DFT results

hydroxylated α-cristobalite SiO2(101) (single silanols, 4.9 OH/nm²), band of the bend of OH bonded to Hf and Si (mixed with the bend of OH bonded to Hf; Hf-O stretch of OH bonded to Hf; the lower in wavenumber of 2 such; 2 modes per cell) at the reacting site before the step Hf-O-H* + SiMe3(NMe2) → Hf-O-SiMe3* + HNMe2 (earlier: HfCl4 binds at O-H and loses Cl as HCl, then H2O replaces the grafted group's Cl with OH, releasing HCl (three times)), 1.6 nm² cell; rev-vdW-DF2 (remark: such values missed their lab check in r2SCAN+rVV10; less sure, as it couples to atoms that were held); intensity-weighted mean harmonic frequency 517 cm-1